DFT results

## RhAg4 (space group I4/m)
r2SCAN meta-GGA results
remark: without LO-TO splitting
top zone-centre optical mode: 171 cm^-1

## GaAl3P3Sb (space group Cm)
HSE06 hybrid DFT results
remark: without LO-TO splitting
top zone-centre optical mode: 428 cm^-1

## hcp Co (space group P63/mmc), +3% shear strain between [1-100] and [0001]
DFT (PBEsol) results
remark: without LO-TO splitting
top zone-centre optical mode: 270 cm^-1

## tetragonal SrCaTi₂N₄ (strontium calcium titanium nitride) (space group P4mm)
r2SCAN meta-GGA results
remark: without LO-TO splitting
top zone-centre optical mode: 836 cm^-1